{"formula": "cyclo[C(O)CCH₂CHCCCH₂CH₂]* + * → cyclo[C(O)CCHCHCCCH₂CH₂]* + H* over Ir(100)", "xc": "harmonic transition-state theory on optB88-vdW//rev-vdW-DF2", "remark": "the same calculation in rev-vdW-DF2 missed its lab check on barriers", "log10 of the forward rate constant in s⁻¹ at 200 °C": 7.0, "log10 of the forward rate constant in s⁻¹ at 300 °C": 8.1, "log10 of the forward rate constant in s⁻¹ at 400 °C": 9.0, "log₁₀(k_−1/s⁻¹), reverse step, per site with θ = 1 for each reacting adsorbate, T = 300 °C": 6.4}